Simulation summary

crystal  symmetry  case  theory  remark  result
CsKBi₂O₄ (cesium potassium bismuth oxide)  C2  -  PBEsol  -  electron effective mass 0.70 m_e
LaCN₂F  Cmcm  -  LDA  doubtful: it includes the strain energy of another functional's geometry  formation energy -1.91 eV/atom
IrPtNi2Si2  P4mm  -  SevenNet-l3i5 (machine-learned potential)  -  volume 12.8 Å³/atom
Cd₄Hg₂S₄TeSe  P1  under biaxial strain of +3% in the (001) plane  MS1  -  calculated band gap 0.40 eV
CdHg₃O₄ (cadmium mercury oxide)  Pm  (010) plane strained biaxially by +2%, remaining dimensions unchanged  r²SCAN+D3(BJ)  -  lowest optical phonon at the zone centre (negative if imaginary) 14.47 cm⁻¹
Ti₃Ru₄Cu intermetallic  R-3m  in the Ti₃Ru₄Al lattice  r2SCAN  -  resistivity from phonons at 300 K (in the basal plane) 26.55 μΩ cm; resistivity from phonons at 300 K (along c) 31.99 μΩ cm; electron-phonon coupling constant λ 0.426; electrons' mean free path at 300 K 6.445 nm
Sc₂Ag₂C (scandium silver carbide)  R-3m  -  PBEsol  -  resistivity times mean free path, ρλ (in the basal plane) 14.46 10⁻¹⁶ Ω m²; resistivity times mean free path, ρλ (along c) 38.60 10⁻¹⁶ Ω m²; Poisson's ratio (Hill average) 0.322; longitudinal speed of sound in a polycrystal 4.827 km/s; transverse speed of sound in a polycrystal 2.472 km/s; elastic Debye temperature 322.3 K
Sn₃GeO₈  P-4m2  under biaxial strain of +1% in the (110) plane  HSE06  -  calculated band gap 2.73 eV
YLuV2O8  I-4m2  -  r²SCAN+D3(BJ)-ATM  without LO-TO splitting  highest zone-center phonon 926 cm-1
MoCu₃ intermetallic  Pmmn  -  HISS  -  calculated band gap 0.00 eV
MgCd3Te3Se  R3m  -  r2SCAN  -  formation energy -0.74 eV/atom
Ga₂AlP₃ (gallium aluminum phosphide)  I-4m2  at p = 1.5 GPa  PBEsol  -  volume 19.9 Å³/atom
Mg₅ZnS₂Te₄  P3m1  under biaxial strain of +2.4% in the (0001) plane  PET-MAD-S 1.6 (machine-learned potential)  without LO-TO splitting  highest zone-center phonon 369 cm-1
Cd₄SSe₃  Pm  under biaxial strain of -1.6% in the (001) plane  r2SCAN  -  lowest optical phonon at the zone centre (negative if imaginary) 31.21 cm⁻¹
BaMg₂Si₂ (barium magnesium silicide)  I4/mmm  -  r2SCAN  doubtful: two programs disagree under PBEsol  Drude plasma energy (mean over directions) 1.950 eV; Drude plasma energy (along c) 1.644 eV; resistivity times mean free path, ρλ (along c) 81.13 10⁻¹⁶ Ω m²
WAlO₄ (tungsten aluminum oxide)  Cmmm  -  HSE06  without LO-TO splitting  highest zone-center phonon 904 cm-1